Computed values

Within DFT-r2SCAN, Zr at the Σ13 (510) symmetric tilt grain boundary about [001] in fcc Cu (1 solute atom per 0.98 nm²) (remark: not checked against measurements) is found to have a solute segregation energy at the as-cleaved fracture surface, no redistribution to more stable sites, relative to a substitutional site in bulk Cu (negative means attraction to the surface) of -0.48 eV.
Within r2SCAN+rVV10, Ni at the coincidence interface of Cu(111) with two sheets of graphene (one solute atom per 0.66 nm², matched at 12:13 surface cells, rotated by 16.1°, graphene strained by -1.5% and -1.5%) (remark: not checked against measurements; an idealized interface, with no sites tried inside the graphene) is found to have a free-surface segregation energy of a solute from a substitutional site in bulk Cu to the Cu fracture surface (negative if bound) of 0.03 eV.